1. Cd5S5TeZn (P3m1, #156): Stillinger-Weber (force field) (remark: without LO-TO splitting) highest optical phonon frequency at Γ 439 cm^-1
2. F5Na (I4_1/amd, #141): evGW0@PBEsol computed band gap E_g 2.19 eV
3. MgZn5S4Se2 (P3m1), at 4 GPa: evGW0@PBEsol computed lowest direct bandgap 3.131 eV
4. 1T-ZrS2 (P-3m1): HSE06 computed band gap E_g 1.66 eV [expt.: band gap 1.82 eV]